DFT results

formula & space group & case & theory & remark & result \\
\hline
a-HfO$_2$ with 6.7 OH per nm², modified by swapping OH for Cl at 3.3 per nm² & - & recoil ejection of Hf from the surface, Hf given momentum along the outward surface normal, 5 Hf-O and 2 Hf-Cl bonds to the rest of the surface, Δz = 3.39 Å below the highest atom, 1.19 nm² cell, 0 K & DFT (r2SCAN) & a learned potential made the glass; on a coarse k-mesh that may miss the band edges & calculated band-gap energy of the slab before the impulse is applied 4.26 eV \\
bare rutile TiO$_2$(110) & - & recoil ejection of O from the surface, primary knock-on atom O in the topmost position, 2 O–Ti bonds to the slab, directed along the normal toward vacuum, 1.15 nm² cell, 0 K & DFT (r2SCAN) & on a coarse k-mesh that may miss the band edges & calculated band-gap energy of the slab before the impulse is applied 2.19 eV \\
Si & Fd-3m & cleavage through a sheet of Sb on Si sites in the (100) plane, 1.69 Sb per nm² or 1 per 4 primitive cells of the plane, neutral cell, cut between atomic planes 1.36 Å apart, with Sb on the relaxed surface after cleaving & DFT (r2SCAN) & on a k-mesh that may miss the band edges & calculated slab band gap including surface states 0.18 eV \\
aluminum antimonide & F$\bar{4}$3m, #216 & (111)-oriented surface, step-cut slab, t = 21.4 Å, 2D cell parameters 8.73 Å, 8.73 Å and 60° & DFT (r2SCAN) & the clean faces are a reconstruction, which may need heat to form; may depend on the slab's thickness; on a k-mesh that may miss the band edges & calculated slab band gap including surface states 0.40 eV \\